Simulation summary

Q: What does r²SCAN give for a Zn atom (bonded to 3 O; to 4 O without the defect; 2.40 Å from the defect) at an O vacancy with one H 3.8 Å away (charge -1; as H on metal; the missing O was bonded to 2 Ga and 1 Zn; the metals nearest to the vacant site are Zn at 1.7 Å, Ga at 1.8 Å, Zn at 2.1 Å, Zn at 2.4 Å and Zn at 2.8 Å) in a-GaZnO (Ga:Zn = 1:2) (remark: such values missed their lab check; a learned potential made the glass; metals trap two of the electrons, and in HSE06 such forms are almost never as stable as charge +1)?
A: The zinc-67 quadrupolar coupling C_Q is 46.5 MHz and the EFG tensor asymmetry is 0.60.

Task: estimate the r²SCAN result for a Zn atom (bonded to 3 O; to 4 O without the defect; 3.09 Å from the defect) at interstitial H (charge -1; as H on metal; nearest metals Zn at 1.6 Å, Zn at 1.9 Å, Zn at 2.1 Å, Zn at 3.0 Å and Zn at 3.1 Å) in a-InZnO (In:Zn = 1:5) (remark: such values missed their lab check; a learned potential made the glass; usually not the lowest form at this charge).
Answer: zinc-67 quadrupolar coupling C_Q 54.2 MHz and EFG tensor asymmetry 0.25